Computed values

[DFT-PBEsol] yttrium niobium vanadium oxide (Y2NbVO8) (space group I-4m2): shear modulus (Hill average) = 46.26 GPa, Young's modulus (Hill average) = 124.8 GPa, highest zone-centre vibration of the computed cell = 904.6 cm⁻¹, energy of mixing from YVO4 and YNbO4 in the I41/amd structure = 1.165 meV/atom, Poisson's ratio (Hill average) = 0.348, longitudinal speed of sound in a polycrystal = 6.628 km/s